| Formula | System | Method | Remark | Energy of the adsorbed products relative to the separated reactants [eV] |
|---|---|---|---|---|
| a-HfO$_2$ (6.7 OH/nm²) | reaction C5H7O2* + H2O → Hacac + OH* at a full inhibitor layer of acetylacetone (enol) (bound by Hacac + OH* → C5H7O2* + H2O; 3.3 per nm²), 1.19 nm² cell | ωB97M-V//r2SCAN+rVV10 | r2SCAN+rVV10 missed its lab check on layers' densities and losses; one patch of a glass that a learned potential made; the gaseous product is hardly bound there | 1.07 |